Simulation summary

According to CCSD(T)//PBE0-D3(BJ), the gas-phase reaction SiMe3Cl + H2O → SiMe2Cl(OH) + CH4 has a 298 K reaction enthalpy of -104.6 kJ mol⁻¹.
According to HSE06, Au on Pt's site in free-standing monolayer 1T-PtSe2 (remark: such values missed their lab check) has a donor level (0/+) above E_v of 0.52 eV, a donor level (0/+) below E_c of 1.46 eV, a vacuum-referenced (+1/0) charge transition level of -5.61 eV, an acceptor level (−/0) above E_v of 1.34 eV, an acceptor level (−/0) below E_c of 0.63 eV and a vacuum-referenced (0/-1) charge transition level of -4.79 eV.
At the B3LYP-D4/C-PCM level, the second transition state in the aqueous oxidation of the Si-C bond of Si(OH)3-CH3 (a cluster model of a low-k organosilicate) by H2SO5 (3 further explicit waters, etchant at 1 mol/L, its parts already together, multistep oxidation; at this point: C-O forms, Si-C breaks, O-O breaks and 2 H transfers) shows a Si–C_LG distance (LG: leaving group) of 2.040 angstrom and an absolute value of the imaginary frequency of 538 1/cm.
At the r²SCAN-D4//ωB97X-D3(BJ) level, the reactant complex of the gas-phase abstraction WOCl4 + SiH3 → WOCl3 + SiH3Cl (doublet) (remark: not checked against measurements; strong spin-orbit coupling is left out) shows an enthalpy minus the summed enthalpies of the isolated reactants, all at 298 K of -9.7 kJ mol⁻¹.
At the HSE06 level, Co on the B site in boron nitride in F-43m (remark: this method missed its lab check) shows a lowest stable defect charge state of -1 e.
At the r²SCAN-D4//ωB97X-D3(BJ) level, the gas-phase dissociative electron attachment e⁻ + CFClBrI → CFBrI⁻ + Cl (remark: not checked against measurements) shows a minimum energy thermochemically required for the reaction at 0 K of 0.59 eV.
At the RPBE level, a lone Ru adatom on the Cu-alloyed Co(0001) surface, with Cu in 25% of top-layer sites (remark: the same calculation in r2SCAN+rVV10 missed its lab check on metal adatoms; the added element's arrangement is assumed) shows an atomic adsorption energy with respect to the isolated atom (negative means binding) of -4.183 eV.
At the HSE06 on r²SCAN geometries level, an In atom (neighbours O at 2.11, 2.15, 2.21, 2.23, 2.24 and 2.26 Å; nearest metal Ga at 2.96 Å; 4.46 Å from the defect) at an O vacancy holding two H (charge +1; as H2; the missing O was bonded to 4 Ga; nearest metals Ga at 1.9 Å, Ga at 2.2 Å, Ga at 2.3 Å, Ga at 2.3 Å and Ga at 3.3 Å) in a-In-Ga-O (cation ratio In:Ga = 1:2) (remark: not checked against measurements; a learned potential made the glass; this method's Ga and In couplings were 30 to 70% too small in two measured radicals; the isotropic part lacks core polarization; this form is never the stable one in HSE06) shows a ¹¹⁵In Fermi contact hyperfine coupling of 29.2 MHz, a smallest-magnitude principal value of the ¹¹⁵In hyperfine tensor of 27.5 MHz, an intermediate-magnitude principal value of the ¹¹⁵In hyperfine tensor of 27.7 MHz and a principal hyperfine parameter A_ii of ¹¹⁵In (largest in magnitude) of 32.4 MHz.
According to DD-PBE0 on HSE06 geometries, interstitial Au in quartz (silicon dioxide) in P3221 (charge 0, spin 1/2, about C1 symmetry, nucleus: Au with 4 O at 2.33 to 2.65 Å and 1 Si at 2.42 Å, part of the defect and with the most spin) (remark: transition-metal guests' couplings missed their lab check; this charge is never the stable one) has an A_iso(¹⁹⁷Au) of 2294 MHz and a ¹⁹⁷Au anisotropic hyperfine coupling b (A_∥ = a + 2b) of 2.57 MHz.
According to B2GP-PLYP-D3(BJ)//ωB97X-D3(BJ), the gas-phase dissociative electron attachment e⁻ + 1,3,5-C6H3F3 → C6H3F2 (SMILES Fc1c[c]cc(F)c1) + F⁻ (parent molecule: 1,3,5-trifluorobenzene) (remark: not checked against measurements) has a minimum energy thermochemically required for the reaction at 0 K of 2.02 eV.
According to r2SCAN, O vacancy in the vicinity of the a-InGaZn4O7/a-Al2O3 interface (1.9 Å into the amorphous Al2O3 from interface 1, total charge +1, reaction: H in the O vacancy → the vacancy + H on a nearby anion) (remark: one path at one site in one model; may include a change elsewhere in the stack; the products have a lower arrangement; only H's modes are counted; not checked against measurements) has a ZPE(TS) − ZPE(initial state), H isotope of -0.094 eV, a ZPE correction to the forward barrier (D) of -0.066 eV, a ZPE correction to the reverse activation energy (H) of -0.225 eV, a ΔZPE of the reverse barrier with deuterium of -0.159 eV, a zero-point energy of the products minus that of the reactants, with hydrogen of 0.131 eV and a ΔE_ZPE (reaction, D) of 0.093 eV.
According to HSE06 on r²SCAN geometries, an In atom (bonded to 4 O and 1 H; to 6 O without the defect; 1.93 Å from the defect) at interstitial H (charge -1; as H on metal; nearest metals In at 1.9 Å, In at 1.9 Å, Zn at 2.9 Å, Ga at 3.1 Å and Zn at 3.7 Å) in amorphous InGaZnO4 (cooled at 270 K/ps) (remark: such values missed their lab check, which had only other elements; a learned potential made the glass; usually not the lowest form at this charge; the sign means little, as η is near 1) has a ¹¹⁵In quadrupolar coupling constant C_Q of 239 MHz.
According to RPBE + Boltzmann transport, PtCd in P4/mmm (remark: the same calculation in r2SCAN missed its lab check) has an a-axis phonon-limited resistivity at 373 K of 7.04 μΩ-cm, a ρ_c(373 K), phonon-limited of 4.05 μΩ-cm and a direction-averaged phonon-limited resistivity at 373 K of 5.65 μΩ-cm.
According to RPBE-D3//r²SCAN+rVV10, acetic acid adsorbed on hydroxylated monoclinic HfO2(001), with 7.6 bridging OH per nm² (coverage 0.95 per nm², reacted: split into C2H3O2 (on Hf) and H (on O), 1 O-H bond opened) (remark: not checked against measurements; other products may be lower) has a reactive adsorption energy from the gas (negative if exothermic) of -1.22 eV.
According to optB88-vdW//rev-vdW-DF2, HBr adsorbed on Al-terminated Al3Ti(110) (remark: the same calculation in rev-vdW-DF2 missed its lab check on binding energies) has a ΔG_ads (harmonic approximation, 200 °C, 10 Pa) of 0.68 eV, a ΔG_ads (harmonic approximation, 300 °C, 10 Pa) of 0.88 eV and a ΔG_ads (harmonic approximation, 400 °C, 10 Pa) of 1.08 eV.
According to RPBE ΔSCF on r²SCAN+rVV10 geometries, a Ta atom (bonded to 5 O) of gaseous pentaethoxotantalum (Ta(OEt)5) (isolated molecule) (remark: its lab check passed, but lacked some of these elements; its calibration, in a metal, may not carry over; less sure for a transition metal in a compound) has a binding energy E_b of the tantalum 4f7/2 level with respect to the vacuum level on a scale anchored to one measured peak of 30.68 eV.
According to RPBE//rev-vdW-DF2, surface-bound (CH3)3CN on the (321) facet of molybdenum (in-plane cell area 1.11 nm²) (remark: not checked against measurements; a forced packing, past saturation) has a mean formation energy per adsorbate at 5.4 per nm², referenced to CH4(g), NH3(g) and H2(g) of 4.72 eV.
At the r²SCAN+rVV10 level, the reaction Cl* + H* → HCl(g) (recombinative desorption) at neighbouring atoms of two dimers in one row (Ge-Cl and Ge-H) on otherwise clean germanium(001)-2×1 with one carbon atom bonded to the first atom as its dimer partner (A = 2.56 nm² per surface cell) (remark: not checked against measurements) shows a ΔE_rxn (separated products) of 1.65 eV, a surface reaction energy excluding product desorption of 1.52 eV and an energy cost of desorbing the gaseous product from the surface of 0.13 eV.
At the HSE06 on r²SCAN geometries (VASP) level, P_C at a single Shockley stacking fault (1SSF) of type (3,1) on (0001) in silicon carbide in P63mc (polytype 4H, Zhdanov numbers along the outward normal of the Si face, net charge +1) (remark: not checked against measurements; uncertain by about 0.005 eV from the potential step across the fault) shows an energy change on moving the guest from a bulk cubic site on its lower-energy side of the polar fault to the site nearest the fault plane (negative if bound) of 0.102 eV and an energy change on moving the guest from a bulk cubic site on its lower-energy side of the polar fault to the lowest-energy site near the fault (negative if bound) of 0.010 eV.
According to r²SCAN+rVV10, a 4-atom Zn cluster on bare AlN(10-10) (lowest heaped or upright form) has a shortest intracluster Zn–Zn distance of 2.33 angstrom, a d_min to surface N of 2.06 angstrom, a total Bader charge of the cluster of 0.08 e, a net spin magnetisation of the cluster by Hirshfeld partitioning of 0.0 Bohr magnetons and a cluster–substrate binding energy excluding the relaxation of the detached cluster (positive = bound) of 2.94 eV.
At the HSE06 level, polar orthorhombic (Pca21) ZrO2 with Y on 12.5% of the cation sites and Ta on 12.5% of the cation sites (stress-free, one quasi-random Zr24Y4Ta4O64 cell, single domain, axis 1 the long one and 3 along the polarization as counted from fluorite) (remark: not checked against measurements) shows a C44 of 84 GPa, a C55 of 70 GPa and a C66 of 113 GPa.
According to RPBE on rescaled rev-vdW-DF2 geometries, O in place of one Si atom 4.5 Å below the Si-terminated hexagonal MoSi2(10-11) surface (off-site relaxation of O) (remark: the same calculation in rev-vdW-DF2 missed its lab check on pure metals) has an E_sub (O from H2O(g) − H2(g), Si to Si(s)) of 3.44 eV.
At the RPBE//rev-vdW-DF2 level, HCp adsorbed on the ruthenium (10-15) surface (remark: the same calculation in rev-vdW-DF2 missed its lab check on binding energies) shows a ΔG_ads (harmonic approximation, 200 °C, 10 Pa) of -0.29 eV, a ΔG_ads (harmonic approximation, 300 °C, 10 Pa) of -0.01 eV and a ΔG_ads (harmonic approximation, 400 °C, 10 Pa) of 0.25 eV.
At the r²SCAN-D4//ωB97X-D3(BJ) level, the gas-phase dissociative ionization e⁻ + Te(NHMe)2 → Te(NHMe) + NHMe⁺ (rearranged) + 2 e⁻ (remark: not checked against measurements) shows a minimum energy thermochemically required for the reaction at 0 K of 7.99 eV.